Ga3ZnTi2 (No. 65) / HISS (remark: without LO-TO splitting) / top optical phonon 324 cm-1
CuNi2Pd4Co (No. 99) / PET-OMat-S (machine-learned potential) (remark: without LO-TO splitting) / top optical phonon 233 cm-1